| crystal | symmetry | theory | remark | K2PdSe2–K2PdTe2 mixing energy (Cmc21 endmembers as reference) [meV per atom] |
|---|---|---|---|---|
| K4 Pd2 Se3 Te1 | Cm, monoclinic | SCAN+rVV10 | doubtful: it includes the strain energy of another functional's geometry | 9.708 |